DFT results

organosilicate glass (SiCOH) with two methyl groups to three Si (modelled as Si27C18O45H54), one Xe atom, at one cell's bottleneck, centred 2.39 Å from the nearest atom of the undisturbed glass, closest contact Xe to H 2.91 Å by r2SCAN on r2SCAN+rVV10 geometries (remark: not checked against measurements; the glass is a bond-switching model) -> barrier to permeation (highest point of the easiest path through the glass, relative to the free gas) 0.76 eV, barrier to diffusion (highest point of the easiest path through the glass, relative to the lowest site) 0.66 eV
glassy SiO$_{2}$ of low density, one Ne atom by rev-vdW-DF2 on r2SCAN+rVV10 geometries (remark: not checked against measurements; the glass is a bond-switching model; in some cells the barrier is only a lower bound for its path, or a lower path may be missing, or the top is approximate, as no saddle converged) -> barrier to permeation (highest point of the easiest path through the glass, relative to the free gas, median over 5 cells) -0.05 eV, barrier to diffusion (highest point of the easiest path through the glass, relative to the lowest site, median over 5 cells) 0.04 eV
amorphous SiOCN with 11% H (modelled as Si40O40N18C10H14), one NO molecule, at one cell's bottleneck, in a ring of 7 Si, 2 N and 5 O atoms, centred 1.8 Å from the nearest atom of the undisturbed glass, closest contact N to O 2.40 Å by rev-vdW-DF2 on r2SCAN+rVV10 geometries (remark: not checked against measurements; the glass is a bond-switching model; the search can miss sites where the gas takes an electron or reacts) -> barrier to permeation (highest point of the easiest path through the glass, relative to the free gas) 1.72 eV, barrier to diffusion (highest point of the easiest path through the glass, relative to the lowest site) 2.07 eV
H-free a-SiO_xC_y with 9 at.% C (cell composition Si$_{42}$C$_{10}$O$_{64}$), one Kr atom, diffusion bottleneck of a single cell, in an Si10C1O9 ring, centered 2.31 Å from the closest atom of the guest-free glass, closest contact d(Kr–O) = 2.62 Å by PBE0-D3(BJ) on r2SCAN+rVV10 geometries (remark: not checked against measurements; the glass is a bond-switching model) -> barrier to permeation (highest point of the easiest path through the glass, relative to the free gas) 1.30 eV, barrier to diffusion (highest point of the easiest path through the glass, relative to the lowest site) 1.65 eV
amorphous SiO$_{2}$ (OH/Si = 1/6, modeled as Si$_{36}$O$_{75}$H$_{6}$), one CO2 molecule, diffusion bottleneck in a single cell, Si10O10 ring, centred 1.91 Å from the closest atom of the pristine glass, closest contact O···H at 2.18 Å by rev-vdW-DF2 on r2SCAN+rVV10 geometries (remark: not checked against measurements; the glass is a bond-switching model) -> barrier to permeation (highest point of the easiest path through the glass, relative to the free gas) 1.15 eV, barrier to diffusion (highest point of the easiest path through the glass, relative to the lowest site) 1.46 eV
amorphous Si$_{36}$N$_{22}$C$_{28}$H$_{54}$ (SiCN:H, [H] = 39 at.%), one H2 molecule, at the bottleneck in one periodic cell, closest contact 1.90 Å between H of the gas and H of the glass, opening centred 2.11 Å from the nearest atom of the undisturbed structure by PBE0-D3(BJ) on r2SCAN+rVV10 geometries (remark: not checked against measurements; the glass is a bond-switching model; what the saddle joins is unconfirmed; the top is approximate, as no saddle converged) -> barrier to permeation (highest point of the easiest path through the glass, relative to the free gas) 0.02 eV, barrier to diffusion (highest point of the easiest path through the glass, relative to the lowest site) 0.14 eV
Si$_{4}$O$_{5}$N$_{2}$ in non-crystalline form, one HCl molecule, diffusion bottleneck of a single cell, in an Si7N3O4 ring, centered 2.23 Å from the closest atom of the guest-free glass, closest contact d(H–O) = 1.62 Å by rev-vdW-DF2 on r2SCAN+rVV10 geometries (remark: not checked against measurements; a learned potential made the glass; for the intact gas, which may also react with the glass; the top is approximate, as no saddle converged) -> barrier to permeation (highest point of the easiest path through the glass, relative to the free gas) 1.44 eV, barrier to diffusion (highest point of the easiest path through the glass, relative to the lowest site) 1.56 eV
hydrogenated amorphous silicon carbonitride (SiCN:H) with 21% H (modelled as Si46N32C26H28), one Xe atom, at one cell's bottleneck, in a ring of 11 Si, 5 C and 6 N atoms, centred 1.83 Å from the nearest atom of the undisturbed glass, closest contact Xe to H 2.49 Å by r2SCAN on r2SCAN+rVV10 geometries (remark: not checked against measurements; the glass is a bond-switching model) -> barrier to permeation (highest point of the easiest path through the glass, relative to the free gas) 2.05 eV